Calculated properties

HSE06 gives Be1 Ge1 N4 Si1 Zn1 in Pmc21 an assured HSE06 electron DOS effective mass of 0.34 m₀ and a smallest vertical energy difference, up to 5 eV, between the electron band and the next band near the conduction band edge in HSE06 of 1.33 eV.